Computed values

compound	space group	case	theory	remark	ΔE relative to the I-4 configuration [meV/atom]
BeCdSnO<sub>4</sub>	P-42<sub>1</sub>m, No. 113	-	r2SCAN+rVV10	doubtful: it includes the strain energy of another functional's geometry	129.2
MgZnSn2As4	Ama2	-	hybrid DFT (HSE06)	doubtful: it includes the strain energy of another functional's geometry	34.64
MgBeSnPbP4	Aem2	-	hybrid DFT (HSE06)	doubtful: it includes the strain energy of another functional's geometry	24.45
ordered Sn<sub>0.125</sub>Ge<sub>0.125</sub>Si<sub>0.75</sub>	P1, No. 1	-	DFT (PBEsol)	-	-1.487
Ag<sub>2</sub>CuPS<sub>4</sub>	Ama2, No. 40	-	DFT (r2SCAN)	-	13.23
ordered Cd<sub>2</sub>Se<sub>0.5</sub>S<sub>0.5</sub>Po	Fmm2, No. 42	-	r2SCAN+D3(BJ)+SOC	doubtful: it includes the strain energy of another functional's geometry	19.55
ordered Mg<sub>0.5</sub>Hg<sub>0.5</sub>SiAs<sub>2</sub>	Aem2, No. 39	-	hybrid DFT (HSE06)	doubtful: it includes the strain energy of another functional's geometry	44.26
AgCuHgGeTe<sub>4</sub>	P1, No. 1	-	N12	doubtful: it includes the strain energy of another functional's geometry	30.18
Hg2SnSiAs4	Aem2	-	DFT (PBEsol)	-	40.38
Li2TlGaSe4	Aem2	-	DFT (LDA)	doubtful: it includes the strain energy of another functional's geometry	29.26
AgBiSiSe<sub>4</sub>	C2, No. 5	C2 ordering	vdW-DF2	doubtful: it includes the strain energy of another functional's geometry	50.27
BeZnSi<sub>2</sub>As<sub>4</sub>	P1, No. 1	-	hybrid DFT (HSE06)	-	-1.346
ordered Al<sub>2</sub>SiSe<sub>0.5</sub>S<sub>0.5</sub>	Aem2, No. 39	-	DFT (PBEsol)	-	29.65
MgAg<sub>2</sub>GeSe<sub>4</sub>	Fmm2, No. 42	-	r2SCAN+rVV10	doubtful: it includes the strain energy of another functional's geometry	19.80
BeZnSnGeP4	Ama2	-	hybrid DFT (HSE06)	-	31.42
Cd<sub>2</sub>GeSe<sub>4</sub>	Fmm2, No. 42	-	PET-OMAD-S (machine-learned potential)	-	14.04
Be2GeSiAs4	Ama2	-	DFT (PBEsol)	-	30.98
BeZnGe<sub>2</sub>N<sub>4</sub>	Aem2, No. 39	-	LAK	doubtful: it includes the strain energy of another functional's geometry	52.32
BeHgGe2P4	Aem2	-	hybrid DFT (HSE06)	-	29.39
Ag<sub>2</sub>CuInS<sub>4</sub>	Fmm2, No. 42	-	hybrid DFT (HSE06)	doubtful: it includes the strain energy of another functional's geometry	-4.555
MgAl<sub>2</sub>Se<sub>4</sub>	Aem2, No. 39	-	r2SCAN0	doubtful: it includes the strain energy of another functional's geometry	21.57
ordered Cd<sub>0.25</sub>Hg<sub>0.25</sub>Zn<sub>0.5</sub>S	Fmm2, No. 42	-	PET-OMAD-S (machine-learned potential)	-	9.963
ordered Hg<sub>0.5</sub>Zn<sub>0.5</sub>SnSb<sub>2</sub>	Aem2, No. 39	-	hybrid DFT (HSE06)	doubtful: it includes the strain energy of another functional's geometry	20.76
AgLiIn2Te4	P1	-	DFT (PBEsol)	-	32.48
AgCuZnSnSe4	P1	-	DFT (LDA)	doubtful: it includes the strain energy of another functional's geometry	-4.175
Cu<sub>2</sub>ZnGeTe<sub>4</sub>	Aem2, No. 39	-	DFT (PBEsol)	-	42.42
Cu2SnSiP4	Ama2	-	DFT (LDA)	doubtful: it includes the strain energy of another functional's geometry	9.645
CuHg<sub>2</sub>GaSe<sub>4</sub>	Ama2, No. 40	-	hybrid DFT (HSE06)	doubtful: it includes the strain energy of another functional's geometry	7.278
Cd2SnGeP4	P1	-	DFT (r2SCAN)	doubtful: it includes the strain energy of another functional's geometry	53.84